According to r2SCAN+rVV10//rev-vdW-DF2, the reaction CH2CHC* → CH2* + CHC* on Co/Si-terminated CoSi(100) precovered with 9.4 SiCl per nm² (slab area 1.17 × 10⁻¹⁴ cm² per cell) (remark: not checked against measurements; the layer rearranges into a higher form than its reference, and a lower one may exist; the slab's lower magnetic state isn't used) has a reaction energy at infinite separation of the adsorbed species of 0.26 eV.
At the RPBE ΔSCF on r2SCAN+rVV10 geometries level, a C atom (in CH3; bonded to 3 H, and to 3 Mo of the surface) of the adsorbed product of the step Pt(MeCp)Me3 → Pt(MeCp)Me2* + Me* on Mo(110) (clean surface) (surface concentration Γ = 0.89 nm⁻²) (remark: its lab check passed, but had no case like this; the product may have lower forms) shows a C 1s core-electron binding energy (CEBE) from E_F on a scale anchored to one measured line of 284.16 eV.
At the optB88-vdW//rev-vdW-DF2 level, SiH4(a) → SiH3(a) + H(a) on NiSi(111)-Ni/Si (remark: not checked against measurements) shows a reaction energy at infinite separation of the adsorbed species of -1.19 eV.
According to HSE06 on r2SCAN geometries, a Zn atom (with a share of the trapped electrons; neighbours O at 1.95, 2.06 and 2.08 Å; nearest metal Zn at 2.41 Å; 2.5 Å from the defect) at interstitial H (charge -1; as a hydroxyl; nearest metals Ga at 2.5 Å, Ga at 2.5 Å, Zn at 2.5 Å, Zn at 2.6 Å and Zn at 2.8 Å) in amorphous gallium zinc oxide with an atomic Ga:Zn ratio of 1:1 (remark: such values missed their lab check; a learned potential made the glass; metals trap two of the electrons, and in HSE06 such forms are almost never as stable as charge +1) has a ⁶⁷Zn quadrupolar coupling constant C_Q of -13.5 MHz and an EFG asymmetry parameter η of 0.71.